Simulation summary

orthorhombic perovskite strontium zirconate (Pnma), (101)-oriented surface
functional: r2SCAN meta-GGA
γ_surf: 1.26 J m-2